DFT results

Formula	Space group	Method	abs. cross section per particle volume (small sphere in water, 400–700 nm) [μm²/μm³]	abs. cross section per particle volume (small sphere in water, 700–1350 nm) [μm²/μm³]
SrLa2Mg	Immm	r²SCAN	25	5.2